When gaseous WSCl4 (name: tetrachlorosulfidotungsten) is calculated with ωB97M-V//ωB97X-D3(BJ), the S 3p character of the vertically ionized orbital is 50 %, the Cl 3p character of the vertically ionized orbital is 43 %, the W 5d character of the vertically ionized orbital is 6 % and the RMS radius of the orbital vacated by vertical ionization is 2.2 Å.

When Ce on the Si site in β-Si3N4 is calculated with r2SCAN (remark: the spin is unsure), the local magnetic moment on the Ce atom in charge state -2, within its PAW sphere is 1.17 Bohr magnetons.

We ran r2SCAN on the H-vacancy pair (H(i)–V(O)) in monoclinic Ga2O3 (on the O site with 4 Ga neighbours at a mean 2.01 Å, net spin 0 μB at charge +3 and 1 μB at charge +2, in a metastable form at charge +2) (remark: one charge is never the lowest (negative U); the pair isn't bound at some charges; from an extrapolated curve; such values missed their lab check) and found that its reorganisation energy λ for q = +2, starting at the q = +3 equilibrium geometry is 0.72 eV and its HR factor, q = +2, starting at the q = +3 geometry is 18.

We ran rev-vdW-DF2//r²SCAN+rVV10 on the reaction Ru(tmm)(CO)3 → Ru(tmm)(CO)2* + CO* (Ru(tmm)(CO)3 = tricarbonyl(trimethylenemethane)ruthenium) at a full inhibitor layer of bis(dimethylamino)dimethylsilane (bound by SiMe2(NMe2)2 → SiC6H17N2* + ½ H2; 1.9 per nm²), less one molecule per cell, on Ru(0001) (clean surface) (1.57 nm² cell) (remark: not checked against measurements; from a constrained structure, not a true saddle) and found that its transition-state level, with the zero of energy at the separated reactants is -2.70 eV, its reaction barrier from the adsorbed state is 0.05 eV and its transition-state destabilization by the inhibitor (positive if raised), inhibited minus uninhibited surface at their respective best sites is 0.64 eV.

We ran scalar-relativistic LDA on the isolated neutral Ar–V diatomic system (lowest electronic state found, relative to the separate atoms) (remark: not checked against measurements) and found that its pair potential V(r) at r = 0.5 Å is 861.5 eV, its pair potential V(r) at r = 0.6 Å is 512.0 eV, its pair potential V(r) at r = 0.7 Å is 310.4 eV, its pair potential V(r) at r = 0.8 Å is 185.0 eV, its pair potential V(r) at r = 0.9 Å is 113.9 eV and its pair potential V(r) at r = 1 Å is 75.13 eV.

We ran ωB97M-V//ωB97X-D3(BJ) on the dissociation of gaseous GeF2(OH)⁻ into GeF2 and OH⁻ (remark: not checked against measurements) and found that its dissociation energy at 0 K is 3.50 eV.

We ran r²SCAN+rVV10//PBE0-D3(BJ) on the gas-phase reaction SiH3OC(CF3)(CHC(CF3)(O)) → SiHOC(CF3)(CHC(CF3)(O)) + H2 (remark: not checked against measurements; a ground state's spin is unsure) and found that its ΔHr(T = 298 K) is 115.6 kJ/mol.

We ran r2SCAN on the Σ27 (115)[1-10] symmetric tilt grain boundary in diamond-cubic C (remark: not checked against measurements) and found that its work of separation of the perfect crystal along the grain boundary planes is 14.45 J m-2.

When the isolated neutral Ga–Cs diatomic system (lowest electronic state found, relative to the separate atoms) is calculated with scalar-relativistic Hartree-Fock (remark: not checked against measurements), the pair potential V(r) at r = 0.7 Å is 817.1 eV, the pair potential V(r) at r = 0.8 Å is 497.7 eV, the pair potential V(r) at r = 0.9 Å is 306.8 eV, the pair potential V(r) at r = 1 Å is 195.6 eV, the pair potential V(r) at r = 1.1 Å is 129.6 eV and the pair potential V(r) at r = 1.2 Å is 88.75 eV.

When an isolated pair of neutral Kr and Te atoms (lowest electronic state found, head-on collision, by centre-of-mass energy) is calculated with scalar-relativistic PBE0 (remark: not checked against measurements), the distance of closest approach at 1 eV is 2.643 Å, the distance of closest approach at 3 eV is 2.158 Å, the distance of closest approach at 10 eV is 1.834 Å, the distance of closest approach at 30 eV is 1.546 Å, the distance of closest approach at 100 eV is 1.222 Å and the distance of closest approach at 300 eV is 0.942 Å.

When an adlayer of CN on Al/Rh-terminated RhAl(110) (1.01 nm² cell) is calculated with r²SCAN+rVV10//rev-vdW-DF2 (remark: not checked against measurements; the surface itself rearranges; lies above a mixture of thinner and denser layers in rev-vdW-DF2; may be far too high, as forms that rebuild the surface were set aside), the average formation energy per adsorbate at a coverage of 9.9 nm⁻², relative to gas-phase CH4, NH3 and H2 is 3.27 eV.

When the reaction CH2CH2I* → C2H4* + I* on Ni(111) is calculated with optB88-vdW//rev-vdW-DF2 (remark: the same calculation in rev-vdW-DF2 missed its lab check; the saddle is mainly another motion than the bond's breaking), the Ea from the adsorbed reactant is 0.10 eV.

We ran HSE06 (relaxed in HSE06) on H interstitial in 5:1:6 (In:Ga:Zn) amorphous In-Ga-Zn oxide (mean over samples) (remark: a learned potential made the glass; not checked against measurements; the RPA puts such levels lower in energy; some of its traps are shallow in r2SCAN, and may ionise in a larger cell) and found that its defect level +1/-1 below EC (positive = below the CBM), with each charge state at its minimum-energy site is -0.64 eV.

When LaMg4Cu (P-62m) (r2SCAN structure) is calculated with PBEsol + Boltzmann transport with a constant relaxation time (remark: the same calculation in r2SCAN missed its lab check on Hall coefficients for a constant mean free path; so anisotropic that a polycrystal's value can lie far from the mean), the 295 K ordinary Hall coeff. (low field, B along a, − for electrons, + for holes) is 2.20 ×10⁻¹⁰ m³/C, the ordinary weak-field Hall coefficient at 295 K with the field along the c axis (negative for electron-like carriers) is 12.0 ×10⁻¹⁰ m³/C and the orientationally averaged weak-field ordinary Hall coefficient at 295 K is 5.46 ×10⁻¹⁰ m³/C.

When ZrCuGa (P63/mmc) (r2SCAN structure) is calculated with r²SCAN + spin-orbit coupling (remark: the lattice has imaginary phonons at 295 K in one or more functionals), the (ρ₀λ)_a, constant mean free path is 12.1 ×10⁻¹⁶ Ω m², the ρλ along the c axis at constant λ is 9.06 ×10⁻¹⁶ Ω m² and the ρ×λ figure of merit (constant mean free path, from the isotropic average of the conductivity tensor) is 10.9 ×10⁻¹⁶ Ω m².

We ran LAK on r²SCAN geometries on an O atom (bonded to 2 In and 1 Ga at 1.84 to 2.23 Å) in amorphous In-Ga-Zn oxide (In:Ga:Zn = 3:1:1) (defect-free, quenched sample 3) (remark: such values missed their lab check; a learned potential made the glass) and found that its ¹⁷O quadrupole coupling C_Q (eQV_zz/h) is 5.48 MHz.

When Al(N(CH3)2)Cp adsorbed on Al-terminated RuAl(100) is calculated with optB88-vdW//rev-vdW-DF2 (remark: the same calculation in rev-vdW-DF2 missed its lab check), the formation energy taking Al(s), CH4(g), NH3(g) and H2(g) as the reference states is 5.55 eV.

When the first transition state in the aqueous cleavage of the Si-O bond of Si(OSi(OH)3)2F-OSi(OH)3 (a cluster model of SiO2) by water (3 further explicit waters, in pure water, associative path; at this point: Si-O forms) is calculated with ωB97M-V/SMD//B3LYP-D4, the WBI of the Si–O bond to the leaving group is 0.64, the intrinsic atomic orbital (IAO) charge on the Si center is 1.98 e, the intrinsic atomic orbital (IAO) charge of the departing oxygen is -1.02 e and the WBI(Si–O, forming) is 0.21.

When the mean line of the regular O atoms inside the amorphous HfO2 in a stack of amorphous HfO2 on monolayer MoS2 is calculated with PBEsol on HSE06+D3(BJ) geometries (remark: one small model of the interface), the σ of the initial-state O 1s core-level shifts over atoms is 0.26 eV.

We ran transition-state theory with Eckart tunneling on r²SCAN-D4//ωB97X-D3(BJ) on the bimolecular gas-phase abstraction step H + Si(OCH3)4 → Si(OCH2)(OCH3)3 + H2 and found that its log10 k_HPL at 100 °C (k in cm³/molecule/s) is -10.7, its log10 k_HPL at 200 °C (k in cm³/molecule/s) is -10.6, its log10 k_HPL at 300 °C (k in cm³/molecule/s) is -10.5 and its log10 k_HPL at 400 °C (k in cm³/molecule/s) is -10.4.

We ran ωB97M-V/SMD//B3LYP-D4 with no outer waters on aqueous-phase C6H10NO6⁺ (singlet, protonated at amine N and carboxyl O ×3; ligand, in any protonation state: nitrilotriacetate) and found that its ε_HOMO is -11.356 eV, its LUMO level (possibly a diffuse orbital) is 0.717 eV, its continuum solvation energy is -314.2 kJ/mol and its dipole moment about the center of mass is 7.92 D.

We ran RPBE on r²SCAN geometries on substitutional molybdenum on an palladium site in a-Pd80Si20 (mean over sites) (remark: not checked against measurements; a learned potential made the glass; only 1 site gave a value; sites were chosen for an easy hop of the host's atom) and found that its E_bind to an adjacent Pd vacancy (> 0 for attraction) is -0.24 eV.

When the F-C pair (F(O)–C(Si)) in low quartz (SiO2) (charge +1, C1 symmetry) is calculated with r2SCAN, the average C–O bond length over 3 bonds to the defect C is 1.280 Å, the fluorine–silicon bond distance in the defect center is 1.590 Å and the total spin magnetic moment is 0 Bohr magnetons.

When an interstitial Ru atom in CaF2 (Fm-3m) (with the pure elements as reservoirs) is calculated with HSE06 (remark: a lower state may be missing; a hybrid suits this metal reservoir poorly; not checked against measurements), the defect formation energy at the valence band maximum (q = 0) is 7.62 eV, the defect formation energy at the valence band maximum (q = -1) is 15.86 eV, the defect formation energy at the valence band maximum (q = -2) is 24.09 eV and the defect formation energy at the valence band maximum (q = -3) is 33.30 eV.